compound; theory; remark; hop frequency per pathway along the bottom of the step at 25 °C [s⁻¹]; hop frequency per pathway along the bottom of the step at 100 °C [s⁻¹]; hop frequency per pathway along the bottom of the step at 250 °C [s⁻¹]; hop frequency per pathway along the bottom of the step at 400 °C [s⁻¹]
isolated Rh adatom at the B-type step (triangular microfacet) on Pd(111); transition-state theory on RPBE with PBEsol's prefactor; "the same calculation in r2SCAN+rVV10 missed its lab check on barriers; the adatom is metastable, as it's lower once it enters or rearranges the surface; the slab's magnetism may be an artefact"; 480000; 1e+07; 3.5e+08; 2.4e+09
isolated Zr adatom at the B-type step (triangular microfacet) on Pt(111); transition-state theory on r²SCAN+rVV10 with PBEsol's prefactor; "this method missed its lab check on barriers; the adatom is metastable, as it's lower once it enters or rearranges the surface; the slab's magnetism may be an artefact"; 48; 6600; 1.8e+06; 4e+07
one adsorbed Al atom at a B-type step (triangular microfacet) of Al(111) with an alternating Al–Co step edge; transition-state theory on r²SCAN+rVV10 with PBEsol's prefactor; "this method missed its lab check on barriers; the adatom is metastable, as it's lower once it enters or rearranges the surface; the adatom is partly embedded, or the surface buckles under it; the slab's magnetism may be an artefact; the clean slab's structure differs between functionals; the added element's arrangement is assumed"; 0.0022; 2.7; 9000; 810000